{"formula": "CuScTe2", "sg": "P-421m", "xc": "r2SCAN+rVV10", "density of states effective mass for electrons [m_e]": 1.1, "effective density of states at the conduction band edge at 300 K [cm^-3]": 3.1e+19, "CB1–CB2 separation [eV]": 0.03, "mh* [m_e]": 0.38, "hole DOS mass mdh [m_e]": 0.56, "valence band effective density of states Nv at 300 K [cm^-3]": 1.1e+19}
{"formula": "Na3Ac3US8", "sg": "R-3m", "xc": "r2SCAN+rVV10", "density of states effective mass for electrons [m_e]": 3.0, "effective density of states at the conduction band edge at 300 K [cm^-3]": 1.3e+20, "energy of the next same-spin conduction band above the lowest conduction band [eV]": 0.19, "energy of the opposite-spin conduction band minimum above the CBM [eV]": 0.80, "mh* [m_e]": 3.4, "hole DOS mass mdh [m_e]": 2.7}